Computed values

formula; symmetry; system; method; remark; result
montroydite (mercuric oxide); -; neutral O vacancy, 32-atom cell, Hg-rich; r2SCAN+rVV10; -; ΔEf 0.51 eV
Al2Cu; -; (110) film, about 12 Å thick, with Sn for the outermost Al; DFT (PBEsol); -; mean density of states in a window of roughly ±0.2 eV centred on EF 0.321 states/eV per atom
trigonal MoSTe; P-3m1, No. 164; As-on-S substitution, under -0.8% of biaxial strain in the (0001) plane (on the ordered crystal's own axes), 1 in 8; PBE+D3(BJ); -; substitution energy 1.58 eV
tetragonal Cl3PY2; P4/mmm, No. 123; -; DFT (r2SCAN); doubtful; mean density of states in a window of roughly ±0.4 eV centred on EF 0.189 states/eV per atom